Relaxed structures from a DFT study of interstitial O near the interface of Si2N2O on Si(001)

They can include metastable forms and reference structures, such as a clean host or a free molecule. Learned potentials proposed many of the starting structures, and made any amorphous part.

A periodic cell (H8N50O26Si161), relaxed in r2SCAN:
245
Lattice="11.5491 0 0 0 11.5491 0 -0.0578 0.2343 28.0609" pbc="T T T"
O 7.415 7.445 0.076
N 11.356 0.24 0.157
N 2.29 8.37 0.228
N 3.588 3.299 0.578
Si 9.488 3.935 0.687
Si 1.153 7.124 0.662
Si 6.572 11.526 0.669
Si 1.438 0.252 0.826
Si 5.928 7.695 0.77
Si 9.727 0.092 0.966
Si 5.191 3.72 1.036
Si 10.406 7.765 1.011
Si 2.133 3.756 1.485
Si 2.172 9.643 1.568
Si 9.58 5.84 2.105
Si 6.065 9.652 2.067
Si 5.896 1.799 2.161
Si 9.57 2.053 2.223
Si 5.591 5.785 2.162
Si 9.806 9.666 2.23
Si 1.892 5.807 2.481
Si 1.759 1.784 2.57
Si 3.966 9.69 3.254
Si 0.271 9.611 3.388
Si 7.621 5.812 3.46
Si 3.909 1.815 3.553
Si 7.704 1.955 3.619
Si 11.423 5.688 3.641
Si 7.856 9.605 3.565
Si 3.852 5.914 3.7
Si 11.372 1.935 3.761
Si 3.862 3.841 4.861
Si 7.681 3.917 4.896
Si 0.021 7.73 4.854
Si 7.713 7.696 4.912
Si 3.9 7.89 4.886
Si 0.033 11.464 4.923
Si 3.889 11.474 4.877
Si 7.756 11.541 4.921
Si 11.48 3.853 5.061
Si 1.947 7.763 6.236
Si 1.948 3.858 6.255
Si 5.759 3.897 6.25
Si 9.55 3.886 6.339
Si 9.648 7.731 6.268
Si 5.793 7.786 6.289
Si 5.805 11.537 6.256
Si 9.655 11.503 6.301
Si 1.961 11.561 6.257
Si 1.941 1.948 7.619
Si 9.61 1.927 7.632
Si 5.771 1.959 7.592
Si 1.957 5.803 7.582
Si 5.751 5.816 7.619
Si 1.914 9.662 7.642
Si 9.618 5.813 7.66
Si 9.599 9.628 7.687
Si 5.792 9.682 7.68
Si -0.001 1.971 8.973
Si 3.855 1.99 8.976
Si 7.678 1.957 8.983
Si 0.031 5.781 8.962
Si 3.834 5.798 8.993
Si 7.674 5.813 8.998
Si -0.001 9.664 9.015
Si 3.841 9.69 9.011
Si 7.684 9.688 9.059
Si 0.012 7.698 10.311
Si 3.829 7.731 10.32
Si 7.658 7.732 10.347
Si 3.838 0.104 10.358
Si 7.668 0.095 10.4
Si 0.005 3.877 10.374
Si 3.821 3.883 10.393
Si 7.678 3.873 10.375
Si -0.014 11.623 10.352
Si 9.618 7.714 11.626
Si 9.616 0.099 11.722
Si 1.911 0.153 11.713
Si 9.618 3.882 11.744
Si 1.918 7.748 11.68
Si 5.729 7.707 11.687
Si 5.733 0.117 11.758
Si 1.896 3.89 11.797
Si 5.745 3.868 11.76
Si 9.615 9.646 12.935
Si 1.893 9.732 12.943
Si 9.568 5.851 13.047
Si 5.696 9.663 12.96
Si 5.751 5.803 13.093
Si 1.909 5.868 13.099
Si 1.879 1.993 13.247
Si 5.721 2.008 13.237
Si 9.65 1.981 13.175
Si 7.655 9.533 14.194
Si 3.774 9.7 14.306
Si -0.018 9.836 14.268
Si 11.478 6.012 14.379
Si 7.723 1.945 14.529
Si 3.845 5.82 14.473
Si 7.671 5.769 14.465
Si 3.781 1.994 14.681
Si 11.508 2.054 14.69
Si 7.637 11.364 15.577
Si 7.57 7.744 15.728
Si 3.767 7.82 15.697
Si 11.499 8.022 15.67
Si -0.029 4.221 15.843
Si 7.799 3.894 15.922
Si 3.79 11.445 15.871
Si 11.416 11.502 15.935
Si 3.782 4.033 16.036
Si 9.516 8.234 16.912
Si 5.821 10.688 16.878
Si 1.847 7.922 17.062
Si 5.622 8.179 17.066
Si 5.835 3.702 17.206
Si 1.827 11.11 17.218
Si 9.328 11.123 17.161
Si 9.719 4.436 17.344
Si 1.791 4.711 17.275
O 9.222 1.017 17.983
N 1.701 6.37 17.999
N 1.906 9.483 17.992
N 9.044 9.602 18.055
N 5.97 2.2 18.224
H 10.069 3.369 18.307
O 1.507 3.548 18.413
N 1.935 0.673 18.549
Si 9.743 6.613 18.479
O 5.28 7.298 18.453
N 6.189 4.71 18.635
Si 6.083 0.503 18.701
N 8.228 7.169 19.124
Si 1.682 2.217 19.306
Si 8.761 1.459 19.462
Si 6.511 3.255 19.476
Si 5.455 6.023 19.472
Si 8.241 8.874 19.494
Si 1.128 6.66 19.639
N 11.018 7.122 19.62
N 4.792 11.233 19.595
Si 3.27 0.398 19.722
Si 1.633 9.539 19.704
N 7.418 0.471 19.858
N 8.109 3.005 19.902
N 3.294 2.109 19.96
H 7.903 6.693 19.961
O 6.752 9.396 19.983
O 0.045 9.735 20.011
N 4.088 5.207 20.127
O 10.012 1.173 20.449
N 2.08 7.999 20.367
N 0.683 2.514 20.73
Si 4.03 3.465 20.695
N 1.364 5.407 20.706
Si 10.821 8.474 20.704
N 2.459 10.728 20.664
O 5.614 3.102 20.838
Si 5.439 10.061 20.773
O 6.214 6.563 20.875
N 9.197 8.845 20.939
Si 2.957 5.548 21.366
Si 10.747 2.15 21.528
Si 1.263 3.916 21.503
N 4.645 8.673 21.51
Si 7.416 0.365 21.584
Si 8.263 3.274 21.613
O 9.854 3.525 21.641
N 2.934 3.907 21.908
Si 2.984 8.226 21.884
H 7.52 4.45 22.044
N 5.936 11.205 22.002
Si 5.848 7.541 22.155
O -0.044 8.28 22.173
Si 2.345 10.902 22.347
N 8.65 11.028 22.338
N 7.921 1.805 22.477
Si 8.644 9.346 22.479
N 2.963 6.681 22.636
O 3.541 0.279 22.837
O 0.296 4.074 22.778
N 7.144 8.518 22.778
O 1.084 11.719 22.878
N 2.426 9.361 23.052
N 10.661 1.554 23.194
Si 5.083 0.428 23.251
Si 9.07 0.789 23.389
N 5.075 2.147 23.404
H 5.949 2.657 23.426
N 5.315 6.548 23.56
N 10.412 6.462 23.677
Si 11.004 8.044 23.701
H 6.848 8.754 23.725
O 7.885 5.985 23.84
Si 0.738 1.356 23.927
Si 11.215 4.998 23.91
N 9.691 9.149 23.901
N 2.035 2.525 24.1
Si 3.726 6.18 24.163
Si 3.815 2.786 24.339
N 3.586 4.501 24.561
Si 6.492 6.006 24.636
Si 9.209 5.918 24.73
Si 1.896 9.377 24.698
N 1.023 5.348 24.81
N 5.398 11.463 24.838
N 9.934 4.35 24.907
N 0.713 8.107 24.907
H 1.177 10.595 24.882
N 8.514 11.625 24.903
Si 1.985 3.999 25.029
H 5.36 10.494 25.12
O 6.464 4.516 25.266
Si 9.224 10.097 25.266
O 0.585 0.921 25.484
Si 1.359 6.724 25.731
N 3.086 6.978 25.681
O 6.522 7.158 25.777
O 3.095 9.521 25.844
N 4.103 2.189 26
Si 5.395 1.073 26.095
O 9.018 6.732 26.125
O 8.143 9.241 26.145
N 6.866 2.013 26.157
O 10.467 10.57 26.214
N 9.799 1.804 26.337
Si 8.264 1.042 26.366
Si 9.837 3.51 26.399
Si 10.991 0.557 26.537
N 1.761 3.56 26.635
Si 6.885 3.674 26.608
Si 7.801 7.727 26.585
Si 3.364 8.301 26.898
Si 3.007 2.557 27.277
N 8.415 3.979 27.285
N 0.969 6.288 27.356
O 5.434 11.747 27.485
O 4.818 8.235 27.592
N 10.807 4.064 27.69
O 5.824 4.217 27.661
Si 0.864 4.558 27.716
H 9.947 8.143 27.66
O 2.404 1.111 27.768
N 8.162 0.315 27.985

A periodic cell (H8N50O26Si161), relaxed in r2SCAN:
245
Lattice="11.5491 0 0 0 11.5491 0 -0.0578 0.2343 28.0609" pbc="T T T"
O 7.332 7.455 0.093
N 11.329 0.206 0.184
N 3.512 3.313 0.419
Si 6.54 11.468 0.687
Si 9.476 3.886 0.76
Si 1.383 0.306 0.918
Si 5.873 7.617 0.859
Si 1.37 7.757 0.907
Si 9.7 0.081 0.998
Si 5.117 3.693 0.953
Si 10.479 7.791 0.988
Si 2.082 4.004 1.195
Si 5.825 1.796 2.121
Si 9.622 5.863 2.09
Si 5.956 9.628 2.101
Si 1.896 9.788 2.055
Si 5.588 5.709 2.199
Si 9.523 2.04 2.276
Si 9.756 9.655 2.255
Si 1.67 2.061 2.439
Si 1.927 5.982 2.379
Si 3.899 9.75 3.386
Si 3.813 1.907 3.495
Si 7.646 5.816 3.455
Si 7.625 1.976 3.612
Si 11.474 5.775 3.605
Si 7.783 9.607 3.571
Si 0.088 9.737 3.625
Si 3.83 5.929 3.702
Si 11.357 2.032 3.762
Si 3.834 3.879 4.871
Si 7.673 3.937 4.899
Si 7.684 7.702 4.922
Si 11.534 7.761 4.927
Si 3.87 7.896 4.924
Si 3.833 11.588 4.893
Si 7.698 11.568 4.92
Si 11.511 0.065 5.022
Si 11.478 3.947 5.053
Si 5.744 3.943 6.248
Si 1.928 0.071 6.299
Si 5.759 0.059 6.262
Si 1.93 3.898 6.271
Si 9.544 3.942 6.337
Si 1.927 7.788 6.277
Si 5.771 7.807 6.307
Si 9.606 7.752 6.304
Si 9.578 11.593 6.341
Si 1.925 2.002 7.649
Si 5.763 2.017 7.603
Si 1.943 5.831 7.613
Si 5.737 5.846 7.638
Si 9.585 2.002 7.661
Si 9.59 5.845 7.692
Si 1.902 9.702 7.66
Si 5.765 9.728 7.67
Si 9.58 9.678 7.691
Si -0.016 2.012 8.991
Si 3.851 2.036 8.987
Si 7.66 2.024 9.002
Si 0.015 5.81 8.982
Si 3.825 5.827 9.014
Si 7.652 5.846 9.025
Si -0.015 9.7 9.023
Si 3.833 9.724 9.022
Si 7.661 9.732 9.056
Si 0.01 7.732 10.322
Si 3.829 7.765 10.331
Si -0.012 0.108 10.357
Si 3.843 0.143 10.358
Si 7.666 0.141 10.391
Si 0 3.91 10.394
Si 3.822 3.916 10.413
Si 7.665 3.917 10.406
Si 7.647 7.776 10.356
Si 9.616 7.745 11.631
Si 9.615 0.131 11.711
Si 1.921 0.187 11.713
Si 5.725 7.741 11.704
Si 1.923 7.776 11.693
Si 5.739 0.157 11.754
Si 1.9 3.916 11.811
Si 5.74 3.9 11.785
Si 9.614 3.912 11.754
Si 9.624 9.683 12.926
Si 1.914 9.768 12.942
Si 5.712 9.707 12.957
Si 5.752 5.832 13.111
Si 1.928 5.89 13.112
Si 9.577 5.876 13.051
Si 5.731 2.032 13.246
Si 9.661 2.003 13.166
Si 1.898 2.017 13.257
Si 7.671 9.562 14.189
Si -0.003 9.879 14.25
Si 3.799 9.749 14.305
Si 11.494 6.021 14.378
Si 7.742 1.955 14.521
Si 3.858 5.825 14.508
Si 7.681 5.787 14.466
Si 3.804 2.017 14.699
Si -0.031 2.073 14.675
Si -0.027 8.05 15.621
Si 7.663 11.381 15.583
Si 7.603 7.768 15.716
Si 3.818 7.859 15.671
Si 0.006 4.218 15.835
Si 7.832 3.9 15.902
Si 3.812 11.476 15.896
Si 11.436 11.538 15.926
Si 3.827 4.025 16.088
Si 9.56 8.249 16.882
Si 5.853 10.701 16.887
Si 1.883 7.967 16.974
Si 5.663 8.182 17.058
Si 5.916 3.668 17.236
Si 9.366 11.134 17.158
Si 1.831 11.171 17.231
Si 9.749 4.433 17.316
Si 1.808 4.658 17.301
N 1.748 6.397 17.88
N 1.883 9.514 17.944
O 9.271 1.022 17.993
N 9.104 9.603 18.045
N 6.09 2.19 18.272
H 10.076 3.371 18.29
O 1.48 3.47 18.423
Si 9.786 6.607 18.425
O 5.33 7.246 18.413
N 1.94 0.691 18.597
N 6.345 4.684 18.632
Si 6.16 0.489 18.723
N 8.276 7.156 19.071
Si 1.725 2.232 19.438
Si 5.535 5.967 19.421
Si 8.845 1.44 19.489
Si 6.648 3.252 19.522
Si 1.174 6.748 19.473
Si 8.302 8.849 19.47
N 11.063 7.138 19.556
N 4.856 11.214 19.597
Si 3.325 0.373 19.702
Si 1.636 9.56 19.657
N 7.498 0.454 19.876
H 7.948 6.667 19.899
O 6.81 9.373 19.92
N 3.379 2.074 19.967
N 8.245 2.992 19.988
N 4.157 5.114 20.009
O 0.065 9.727 20.058
N 1.476 5.357 20.347
N 2.114 8.02 20.271
O 10.123 1.115 20.431
N 2.512 10.693 20.606
Si 4.121 3.414 20.683
Si 10.858 8.43 20.708
Si 5.502 9.996 20.736
O 6.298 6.475 20.824
O 5.713 3.106 20.864
N 9.227 8.769 20.939
N 0.834 2.394 21.002
Si 2.969 5.457 21.167
N 4.715 8.568 21.414
O 0.597 5.102 21.47
Si 7.486 0.302 21.594
Si 10.838 1.988 21.596
Si 8.431 3.221 21.708
O 10.037 3.406 21.821
Si 3.052 8.122 21.766
N 2.994 3.899 21.857
N 6.013 11.11 21.987
Si 1.31 3.706 22.055
Si 5.894 7.435 22.098
H 7.702 4.399 22.157
O -0.036 8.16 22.175
Si 2.421 10.774 22.28
N 8.699 10.94 22.347
N 8.017 1.727 22.504
N 2.979 6.554 22.461
Si 8.676 9.258 22.484
N 7.147 8.46 22.744
O 3.611 11.709 22.749
O 1.073 11.389 22.869
N 2.574 9.239 22.959
Si 5.134 0.304 23.227
N 10.74 1.349 23.227
Si 9.12 0.675 23.421
N 5.17 2.021 23.389
H 6.053 2.514 23.422
N 5.333 6.358 23.444
H 6.75 8.835 23.606
N 0.731 4.056 23.669
Si 11.088 8.018 23.737
Si 0.802 1.04 23.918
O 7.911 6.047 23.856
N 9.723 9.078 23.919
N 2.217 2.073 23.988
Si 3.718 5.944 23.958
N 10.529 6.44 23.966
Si 3.886 2.582 24.324
N 3.47 4.281 24.457
Si 11.284 5.05 24.535
Si 6.485 5.954 24.602
Si 2.183 9.316 24.62
Si 1.897 3.589 24.802
Si 9.169 5.916 24.822
N 0.871 8.17 24.832
N 5.407 11.34 24.826
N 8.511 11.534 24.918
H 1.759 10.641 24.962
N 9.811 4.331 25.073
H 5.197 10.397 25.129
O 6.536 4.462 25.244
Si 9.203 10.001 25.285
N 3.174 6.747 25.397
O 0.573 0.701 25.487
O 3.47 9.256 25.69
O 6.395 7.116 25.752
Si 1.487 6.958 25.897
N 4.13 2.062 26.002
N 0.626 5.521 25.974
Si 5.418 0.953 26.085
O 8.065 9.175 26.116
N 6.86 1.938 26.151
O 8.872 6.664 26.237
N 9.784 1.711 26.34
O 10.414 10.464 26.283
Si 8.249 0.953 26.377
N 1.642 3.2 26.444
Si 9.732 3.403 26.493
Si 10.97 0.452 26.562
Si 6.861 3.608 26.616
Si 7.664 7.69 26.593
Si 3.546 7.919 26.627
Si 2.969 2.403 27.216
Si 0.78 4.393 27.335
N 8.343 3.847 27.416
N 1.99 7.678 27.388
O 5.448 11.633 27.471
O 5.758 4.222 27.587
H 10.014 8.158 27.637
N 10.769 3.934 27.743
O 4.701 8.005 27.722
O 2.442 0.971 27.838
N 8.138 0.266 28.018

A periodic cell (H8N50O26Si161), relaxed in r2SCAN:
245
Lattice="11.5491 0 0 0 11.5491 0 -0.0578 0.2343 28.0609" pbc="T T T"
O 7.363 7.471 0.145
N 11.312 0.176 0.178
N 3.487 3.29 0.36
Si 9.478 3.867 0.732
Si 6.544 11.433 0.682
Si 1.353 0.304 0.924
Si 5.09 3.664 0.913
Si 5.897 7.632 0.901
Si 9.692 0.067 0.999
Si 1.333 7.803 0.95
Si 10.453 7.8 1.023
Si 2.07 3.999 1.145
Si 5.803 1.778 2.099
Si 9.608 5.845 2.08
Si 5.966 9.63 2.144
Si 1.88 9.81 2.096
Si 5.573 5.687 2.177
Si 9.513 2.033 2.266
Si 9.742 9.662 2.287
Si 1.653 2.074 2.424
Si 1.913 5.973 2.355
Si 7.631 5.799 3.445
Si 3.893 9.752 3.403
Si 3.796 1.901 3.484
Si 7.607 1.97 3.595
Si 11.465 5.765 3.595
Si 7.782 9.613 3.609
Si 3.816 5.916 3.683
Si 0.073 9.747 3.654
Si 11.345 2.036 3.757
Si 3.821 0.043 4.898
Si 3.823 3.872 4.863
Si 7.657 3.926 4.894
Si 7.673 7.685 4.923
Si 11.523 7.752 4.926
Si 3.859 7.881 4.918
Si 7.688 11.579 4.933
Si 11.497 0.078 5.035
Si 11.465 3.946 5.053
Si 5.73 3.935 6.246
Si 1.918 0.073 6.304
Si 5.745 0.062 6.269
Si 1.921 3.893 6.269
Si 9.528 3.936 6.337
Si 9.595 7.741 6.305
Si 1.917 7.779 6.273
Si 5.758 7.796 6.303
Si 9.566 0.052 6.353
Si 5.75 2.014 7.611
Si 1.934 5.825 7.612
Si 5.724 5.839 7.636
Si 1.915 2.001 7.654
Si 9.57 2.004 7.674
Si 9.576 5.838 7.695
Si 1.892 9.696 7.654
Si 5.752 9.721 7.665
Si 9.567 9.674 7.688
Si 3.839 2.031 8.994
Si 7.644 2.017 9.015
Si 11.523 2.01 8.995
Si 0.005 5.805 8.979
Si 3.816 5.822 9.015
Si 7.637 5.841 9.025
Si 3.821 9.719 9.02
Si 11.524 9.695 9.017
Si 7.648 9.725 9.054
Si 0.002 7.728 10.317
Si 3.82 7.761 10.331
Si -0.021 0.102 10.355
Si 3.83 0.134 10.361
Si 7.65 0.127 10.401
Si -0.009 3.909 10.395
Si 3.812 3.913 10.415
Si 7.648 3.915 10.408
Si 7.634 7.771 10.358
Si 9.609 7.739 11.626
Si 9.608 0.118 11.711
Si 1.907 0.179 11.717
Si 9.601 3.909 11.746
Si 5.713 7.741 11.71
Si 1.913 7.77 11.691
Si 5.72 0.142 11.768
Si 1.89 3.913 11.81
Si 5.726 3.899 11.791
Si 9.619 9.67 12.93
Si 1.901 9.758 12.945
Si 9.569 5.871 13.043
Si 5.691 9.696 12.986
Si 5.736 5.833 13.116
Si 1.92 5.884 13.111
Si 5.717 2.027 13.247
Si 9.648 1.999 13.151
Si 1.889 2.016 13.255
Si 7.669 9.565 14.197
Si 3.765 9.731 14.334
Si -0.009 9.845 14.262
Si 11.486 5.996 14.372
Si 7.736 1.951 14.509
Si 3.843 5.828 14.516
Si 7.674 5.797 14.453
Si 3.792 2.023 14.703
Si 11.502 2.07 14.66
Si 11.506 8.004 15.632
Si 7.67 11.388 15.591
Si 3.762 7.841 15.716
Si 7.593 7.769 15.717
Si 0.001 4.201 15.839
Si 7.833 3.903 15.87
Si 3.801 11.485 15.898
Si 11.419 11.538 15.897
Si 3.818 4.034 16.1
Si 9.553 8.225 16.894
Si 5.85 10.723 16.884
Si 1.817 7.907 17.047
Si 5.646 8.196 17.043
Si 5.935 3.7 17.213
Si 9.38 11.136 17.166
Si 1.8 11.189 17.201
Si 9.731 4.428 17.302
Si 1.794 4.662 17.32
N 1.802 9.528 17.898
O 9.342 1.015 18.021
N 1.645 6.329 17.997
N 9.124 9.595 18.037
N 6.126 2.234 18.249
H 10.065 3.354 18.26
O 5.315 7.255 18.39
O 1.484 3.553 18.516
Si 9.729 6.582 18.452
N 1.9 0.708 18.587
N 6.418 4.721 18.595
Si 6.186 0.544 18.701
N 8.217 7.161 19.076
Si 1.713 2.248 19.44
Si 5.513 5.952 19.358
Si 8.899 1.481 19.501
Si 6.704 3.293 19.494
Si 8.303 8.858 19.454
Si 1.071 6.606 19.641
N 10.972 7.055 19.639
Si 1.514 9.554 19.585
N 4.863 11.284 19.559
Si 3.302 0.358 19.67
N 4.103 5.018 19.755
O 6.847 9.47 19.833
N 7.527 0.517 19.865
H 7.891 6.704 19.925
N 3.355 2.046 19.981
N 8.291 3.039 19.992
O -0.04 9.708 20.022
N 2.012 8.016 20.172
O 10.172 1.206 20.47
N 2.475 10.637 20.546
Si 4.153 3.385 20.623
Si 10.793 8.409 20.73
Si 5.567 10.097 20.66
O 5.745 3.131 20.821
N 1.376 5.411 20.804
O 6.122 6.438 20.837
N 0.831 2.568 20.979
Si 3.075 5.458 21.008
N 9.167 8.748 20.956
N 4.749 8.73 21.245
Si 3.105 8.344 21.473
Si 7.526 0.341 21.582
Si 10.875 2.106 21.637
Si 8.448 3.265 21.718
Si 1.396 3.985 21.824
N 3.129 3.968 21.841
O 10.053 3.516 21.854
N 6.047 11.166 21.942
N 3.528 6.766 21.998
Si 5.651 7.399 22.113
H 7.678 4.42 22.161
O -0.044 8.18 22.173
Si 2.395 10.762 22.237
N 8.697 10.93 22.347
N 8.069 1.752 22.497
Si 8.581 9.227 22.497
N 7.032 8.415 22.74
O 3.618 11.668 22.682
N 2.571 9.2 22.848
O 1.045 11.373 22.818
Si 5.137 0.273 23.196
N 10.758 1.399 23.237
O 2.762 6.457 23.184
Si 9.143 0.669 23.415
N 5.156 1.978 23.391
H 6.027 2.489 23.446
N 0.836 4.239 23.487
N 5.304 6.324 23.601
Si 11.098 8.027 23.739
H 6.698 8.722 23.656
Si 0.798 1.004 23.902
O 7.941 6.057 23.898
N 10.538 6.451 23.943
N 9.69 9.049 23.917
N 2.196 2.03 23.957
Si 3.8 5.809 24.315
Si 3.872 2.477 24.357
N 3.509 4.15 24.542
Si 11.336 5.081 24.479
Si 2.256 9.24 24.525
Si 1.888 3.558 24.682
Si 6.532 5.927 24.658
Si 9.214 5.91 24.843
N 0.93 8.139 24.809
N 5.4 11.282 24.792
H 1.923 10.6 24.866
N 8.517 11.516 24.908
N 9.881 4.317 25.042
H 5.23 10.325 25.075
O 6.579 4.402 25.227
Si 9.185 9.974 25.282
O 0.573 0.593 25.457
O 3.552 9.079 25.561
N 3.218 6.548 25.749
O 6.44 7.026 25.865
N 4.102 1.939 26.011
N 0.605 5.545 25.967
Si 1.496 6.966 25.972
Si 5.416 0.867 26.083
O 8.049 9.148 26.119
N 6.845 1.88 26.155
N 9.797 1.682 26.319
N 1.592 3.179 26.35
O 8.937 6.656 26.269
O 10.392 10.423 26.292
Si 8.257 0.926 26.373
Si 10.971 0.405 26.55
Si 9.759 3.379 26.461
Si 6.869 3.553 26.602
Si 7.71 7.662 26.646
Si 3.545 7.916 26.723
Si 2.92 2.375 27.167
Si 0.774 4.376 27.281
N 8.358 3.816 27.377
N 1.936 7.825 27.42
O 5.468 11.534 27.458
O 5.761 4.174 27.562
N 10.775 3.912 27.727
H 10.002 8.197 27.671
O 2.383 0.964 27.821
O 4.703 8.109 27.797
N 8.143 0.244 28.016

A periodic cell (H8N50O26Si161), relaxed in r2SCAN:
245
Lattice="11.5491 0 0 0 11.5491 0 -0.0578 0.2343 28.0609" pbc="T T T"
O 7.441 7.418 0.091
N 11.414 0.163 0.169
N 3.655 3.366 0.537
Si 9.577 3.858 0.654
Si 6.611 11.451 0.713
Si 5.945 7.646 0.775
Si 1.481 0.306 0.886
Si 1.427 7.769 0.856
Si 9.781 0.042 0.997
Si 10.551 7.792 0.96
Si 5.255 3.72 1.065
Si 2.201 3.941 1.365
Si 9.702 5.847 2.023
Si 6.028 9.61 2.108
Si 1.971 9.782 2.059
Si 5.9 1.769 2.178
Si 9.566 2.029 2.23
Si 5.657 5.776 2.205
Si 9.821 9.629 2.263
Si 1.994 6.001 2.385
Si 1.767 1.964 2.513
Si 7.731 5.823 3.422
Si 3.962 9.745 3.39
Si 3.896 1.864 3.549
Si 7.707 1.962 3.632
Si 11.529 5.785 3.581
Si 7.851 9.605 3.577
Si 0.156 9.754 3.62
Si 11.393 2.04 3.743
Si 3.889 5.945 3.708
Si 3.889 3.88 4.874
Si 7.723 3.946 4.886
Si 7.751 7.694 4.917
Si 0.031 7.769 4.916
Si 3.928 7.9 4.942
Si 3.902 11.549 4.939
Si 7.756 11.553 4.938
Si 0.001 0.071 5.024
Si 11.522 3.958 5.037
Si 5.796 3.938 6.247
Si 1.967 0.07 6.302
Si 1.971 3.895 6.261
Si 9.587 3.946 6.328
Si 1.968 7.787 6.272
Si 5.834 7.802 6.307
Si 9.658 7.756 6.305
Si 5.821 11.599 6.29
Si 9.625 11.592 6.355
Si 1.955 2.002 7.649
Si 5.8 2.016 7.614
Si 1.97 5.828 7.607
Si 5.773 5.842 7.638
Si 9.616 2.008 7.662
Si 9.624 5.845 7.688
Si 1.927 9.697 7.66
Si 5.812 9.713 7.685
Si 9.616 9.674 7.699
Si 0.009 2.013 8.99
Si 3.878 2.036 8.989
Si 7.692 2.026 9.012
Si 0.041 5.804 8.978
Si 3.853 5.823 9.005
Si 7.684 5.84 9.024
Si 0.012 9.697 9.028
Si 3.861 9.722 9.017
Si 7.699 9.73 9.069
Si 0.021 7.725 10.316
Si 3.837 7.761 10.323
Si 0 0.107 10.357
Si 3.854 0.138 10.356
Si 7.684 0.139 10.4
Si 0.012 3.909 10.393
Si 3.831 3.917 10.412
Si 7.681 3.918 10.413
Si 7.665 7.768 10.357
Si 9.63 7.735 11.632
Si 9.629 0.13 11.721
Si 1.927 0.187 11.71
Si 5.733 7.731 11.694
Si 1.926 7.773 11.684
Si 5.748 0.155 11.756
Si 1.904 3.918 11.809
Si 5.745 3.9 11.784
Si 9.627 3.91 11.759
Si 5.7 9.696 12.946
Si 9.62 9.672 12.924
Si 1.902 9.763 12.93
Si 5.741 5.831 13.111
Si 1.913 5.893 13.105
Si 9.572 5.873 13.056
Si 5.72 2.032 13.243
Si 9.656 2.004 13.173
Si 1.887 2.017 13.251
Si 7.66 9.537 14.178
Si 3.781 9.735 14.294
Si -0.01 9.881 14.252
Si 11.486 6.035 14.387
Si 7.728 1.957 14.52
Si 3.832 5.831 14.5
Si 7.671 5.776 14.464
Si 3.783 2.017 14.691
Si 11.509 2.084 14.685
Si 7.625 11.368 15.548
Si 11.487 8.062 15.638
Si 7.561 7.75 15.717
Si 3.765 7.855 15.674
Si -0.027 4.235 15.844
Si 7.796 3.898 15.913
Si 3.783 11.466 15.87
Si 11.412 11.541 15.92
Si 3.76 4.033 16.067
Si 9.511 8.259 16.882
Si 5.815 10.672 16.852
Si 1.843 7.969 17.022
Si 5.612 8.158 17.06
Si 9.318 11.125 17.129
Si 5.834 3.673 17.195
Si 1.809 11.156 17.229
Si 9.714 4.453 17.329
Si 1.758 4.7 17.332
O 9.168 1.017 17.934
N 1.69 6.414 17.893
N 1.871 9.524 17.964
N 9.039 9.616 18.029
N 5.982 2.171 18.201
H 10.052 3.385 18.291
O 1.417 3.481 18.407
O 5.27 7.243 18.419
Si 9.761 6.637 18.452
N 1.916 0.692 18.565
N 6.224 4.672 18.61
Si 6.073 0.474 18.672
N 8.233 7.188 19.068
Si 8.744 1.407 19.437
Si 1.675 2.231 19.4
Si 5.43 5.955 19.438
Si 6.539 3.219 19.458
N 11.044 7.199 19.522
Si 8.249 8.877 19.484
N 4.785 11.196 19.548
Si 1.159 6.69 19.567
Si 3.279 0.404 19.698
Si 1.631 9.589 19.697
N 7.392 0.435 19.838
N 3.33 2.107 19.93
N 8.138 2.961 19.878
H 7.861 6.684 19.868
O 6.766 9.395 20
O 0.051 9.785 20.045
N 4.082 5.12 20.075
N 2.101 8.054 20.293
O 10.027 1.072 20.364
N 1.349 5.352 20.438
Si 4.077 3.446 20.671
Si 10.851 8.475 20.678
N 2.48 10.765 20.662
O 5.657 3.052 20.831
O 6.245 6.48 20.809
Si 5.409 10.032 20.761
N 0.791 2.266 20.947
N 9.219 8.821 20.914
Si 2.782 5.422 21.211
Si 10.737 1.984 21.504
N 4.693 8.592 21.459
Si 7.331 0.306 21.559
Si 8.305 3.203 21.588
O 9.895 3.37 21.641
Si 3.015 8.162 21.795
N 3.011 3.857 21.906
H 7.591 4.393 22.029
N 5.821 11.22 22.004
Si 5.878 7.439 22.095
O -0.03 8.189 22.134
Si 1.468 3.276 22.19
Si 2.354 10.9 22.346
N 8.517 10.926 22.329
N 7.889 1.733 22.432
O 0.302 4.372 22.502
N 2.994 6.587 22.477
Si 8.654 9.251 22.465
N 7.197 8.344 22.781
O 3.451 0.42 22.853
O 0.998 11.51 22.939
N 2.529 9.335 22.967
H 6.266 2.389 23.143
N 10.533 1.356 23.159
Si 4.999 0.461 23.302
Si 8.963 0.662 23.371
N 5.375 6.386 23.476
N 5.381 2.136 23.579
Si 11.093 8 23.695
H 6.854 8.636 23.698
N 1.518 2.566 23.788
N 10.453 6.435 23.79
Si 0.536 1.174 23.907
Si 11.388 5.016 23.879
N 9.749 9.113 23.86
Si 3.713 6.052 23.978
O 7.951 5.597 24.057
N 3.663 4.358 24.45
Si 6.485 5.855 24.611
Si 2.086 9.29 24.632
Si 4.806 3.205 24.75
N 1.272 5.31 24.675
N 0.865 8.063 24.808
Si 2.07 3.823 24.881
Si 9.343 5.777 24.858
N 5.264 11.383 24.868
N 8.463 11.497 24.908
N 10.171 4.259 24.953
H 1.544 10.562 25.016
H 4.882 10.478 25.135
O 6.194 4.239 25.237
Si 9.22 9.98 25.241
O 0.618 0.788 25.483
N 3.259 6.767 25.485
O 3.472 9.307 25.582
Si 1.483 6.713 25.799
O 6.54 6.884 25.848
Si 5.448 0.933 26.141
N 4.324 2.247 26.115
O 8.118 9.082 26.062
N 6.931 1.881 26.217
O 9.062 6.625 26.218
O 10.439 10.464 26.229
N 9.837 1.65 26.303
Si 8.318 0.891 26.382
Si 9.967 3.346 26.372
Si 11.033 0.42 26.55
N 1.845 3.396 26.512
Si 7.812 7.591 26.596
Si 3.562 8.03 26.606
Si 6.98 3.517 26.684
N 0.619 6.014 27.077
N 8.527 3.914 27.191
Si 3.089 2.533 27.288
N 2.074 7.962 27.389
O 5.481 11.623 27.524
Si 0.88 4.437 27.553
O 4.842 8.114 27.601
H 10.038 8.245 27.64
O 6.003 4.194 27.733
O 2.533 1.07 27.826
N 10.905 3.718 27.756
N 8.206 11.768 28.025
